DFT results

formula & symmetry & case & method & remark & surface energy per unit area [J m-2] \\
\hline
rhombohedral AlZnBa$_{2}$ & R3m, #160 & (11$\bar{2}$0) face, 4.5 Å film & HSE06 & doubtful: it includes the strain energy of another functional's geometry & 0.48 \\
Hf5NbRu6 & Immm & (001) surface, 6.8 Å film & HSE06 & doubtful: it includes the strain energy of another functional's geometry & 2.48 \\
orthorhombic InLuO$_{3}$ & Pnma, #62 & (001) face, 10.8 Å film & PBEsol & - & 1.43 \\
hexagonal InNb$_{4}$B$_{2}$P & P$\bar{6}$m2, #187 & (11$\bar{2}$0) face, 4.9 Å film & HSE06 & doubtful: it includes the strain energy of another functional's geometry & 2.80 \\
hexagonal PdEuP & P6$_{3}$/mmc, #194 & (11$\bar{2}$0) face, 6.2 Å film & r2SCAN & - & 1.32 \\
SrPdMnGe2 & I-4m2 & (100) surface, 8.5 Å film & rev-vdW-DF2 & doubtful: it includes the strain energy of another functional's geometry & 1.27 \\
hexagonal SnCe & P6$_{3}$/mmc, #194 & (10$\bar{1}$0) face, 15.1 Å film & PBEsol & - & 0.60 \\
hexagonal CdCaPH & P6$_{3}$mc, #186 & (11$\bar{2}$0) face, 6.3 Å film & r2SCAN & - & 0.77 \\
orthorhombic GaInPAs & Pmm2, #25 & (010) face, 18.3 Å film & HISS & doubtful: it includes the strain energy of another functional's geometry & 0.73 \\
monoclinic Ga$_{5}$InMg$_{6}$ & C2/m, #12 & (010) face, 6.4 Å film & r²SCAN+D3(BJ) & doubtful: it includes the strain energy of another functional's geometry & 0.95 \\
orthorhombic PdHfSb & Pnma, #62 & (010) face, 6.5 Å film & r2SCAN & - & 1.09 \\
cubic GaCuNiRh & F$\bar{4}$3m, #216 & (110) face, 6.1 Å film & MACE-MPA-0 (machine-learned potential) & - & 1.50 \\
orthorhombic Zn$_{2}$HgSSe$_{2}$ & Imm2, #44 & (010) face, 4.0 Å film & HSE06 & - & 0.22 \\
rhombohedral Sn$_{12}$CuAu$_{6}$ & R$\bar{3}$, #148 & (10$\bar{1}$1) face, 7.7 Å film & TM & doubtful: it includes the strain energy of another functional's geometry & 0.69 \\
hexagonal GaCuMn & P6$_{3}$/mmc, #194 & (11$\bar{2}$0) face, 8.2 Å film & SevenNet-0 (machine-learned potential) & - & 1.15 \\
tetragonal Zn$_{4}$PdHf & P4/mmm, #123 & (101) face, 11.5 Å film & LDA & doubtful: it includes the strain energy of another functional's geometry & 1.77 \\
orthorhombic Au$_{2}$BaSiSe$_{4}$ & I222, #23 & (001) face, 12.4 Å film & PBEsol & - & 0.28 \\
cubic InCoRhSc & F$\bar{4}$3m, #216 & (110) face, 6.6 Å film & r2SCAN & - & 1.71 \\
cubic SnCuRhTi & F$\bar{4}$3m, #216 & (110) face, 4.4 Å film & HSE06 & doubtful: it includes the strain energy of another functional's geometry & 1.58 \\
PdTl2F6 & P-3m1 & (10-11) surface, 10.4 Å film & HISS & doubtful: it includes the strain energy of another functional's geometry & 0.12 \\
rhombohedral NbKO$_{3}$ & R$\bar{3}$, #148 & (10$\bar{1}$1) face, 9.1 Å film & MS2 & doubtful: it includes the strain energy of another functional's geometry & 0.45 \\
La2Ir & P-3m1 & (10-10) surface, 10.9 Å film & vdW-DF & - & 1.04 \\
orthorhombic AlZn$_{5}$Cu$_{6}$ & Cmmm, #65 & (010) face, 6.3 Å film & SOGGA & doubtful: it includes the strain energy of another functional's geometry & 1.55 \\
tetragonal CuPdV$_{3}$ & I4mm, #107 & (110) face, 6.4 Å film & HSEsol & doubtful: it includes the strain energy of another functional's geometry & 2.46 \\
BaCa2Zn2Ga2 & R-3m & (11-20) surface, 6.8 Å film & PET-MAD-S 1.6 (machine-learned potential) & - & 0.80 \\
Ga2BN2P & Imm2 & (100) surface, 6.4 Å film & r²SCAN+rVV10 & - & 1.39 \\
Mg2Pd & I4/mcm & (100) surface, 6.3 Å film & PBEsol & - & 1.29 \\
orthorhombic Ni$_{2}$CoVSi$_{5}$ & Imm2, #44 & (100) face, 3.8 Å film & LDA & doubtful: it includes the strain energy of another functional's geometry & 2.06 \\
tetragonal InZn$_{2}$Au$_{2}$ & I4/mmm, #139 & (100) face, 9.2 Å film & PBEsol & - & 0.94 \\
tetragonal InNbZr$_{2}$ & P4/mmm, #123 & (110) face, 7.5 Å film & LDA (VWN) & doubtful: it includes the strain energy of another functional's geometry & 1.82 \\
FePdSb4 & P21/c & (001) surface, 12.8 Å film & PET-OMat-S (machine-learned potential) & - & 0.30 \\
orthorhombic Sr$_{2}$OTe & Cmcm, #63 & (110) face, 4.1 Å film & PBEsol & - & 0.55 \\